DFT results

Crystal & Symmetry & System & Functional & Remark & Result \\
\hline
AlB2-type VB₂ & - & (101̄1) surface, 3.9 Å thin film & PBEsol+DMFT & - & largest lasting moment of a d shell in the paramagnet 0.091 μB; largest instantaneous moment of a d shell 1.797 μB; mass enhancement of the quasiparticles 1.180 \\
PtNi4Cu4 & I4/mmm & (100) surface, 3.8 Å film & PBEsol & - & net moment 0.39 μB/atom \\
ordered BaIn₀.₅Ga₃.₅ & No. 115 & - & BLYP & - & density of states within about 0.4 eV of the Fermi level 0.291 states/eV per atom \\
MgBeSe₂ & No. 122 & (110) surface, 8.0 Å thin film & HSE06 & - & calculated smallest direct gap 4.088 eV \\
HfWO₅ & No. 9 & Ta(W) defect, substituted fraction x = 1/4 & PBEsol & - & net spin moment of the cell 1 μB; largest spin moment on one atom 0.255 μB \\
Eu2O2S & P-3m1 & neutral Cu interstitial, 30-atom cell & PBEsol & - & largest shift of a host atom 0.287 Å \\
Y₄PtAl₃ & No. 25 & - & r²SCAN-L & - & density of states within about 0.4 eV of the Fermi level 0.830 states/eV per atom \\
TiRh₅Ga₄ & No. 123 & (110) surface, 4.2 Å thin film & HSE06 & - & work function 4.52 eV \\
NaCl-type CdS & - & Ge(Cd) defect, substituted fraction x = 1/27 & HSE06 & doubtful: it includes the strain energy of another functional's geometry & substitution energy 0.76 eV \\
ScHfSn & No. 129 & - & PBEsol & - & density of states within about 0.2 eV of the Fermi level 0.698 states/eV per atom \\
MgCd2Sn2Se5 & Cm & - & PBEsol & doubtful: it relaxed to a cell whose proportions differ from the given one's by over 8% & density of states within about 0.4 eV of the Fermi level 0.080 states/eV per atom \\
HfTaFe4 & F-43m & Zn substituting for Fe, 1 in 16 & r2SCAN & - & density of states within about 0.4 eV of the Fermi level 0.661 states/eV per atom; spin polarisation near the Fermi level 0.31 %; largest spin moment on one atom 2.349 μB \\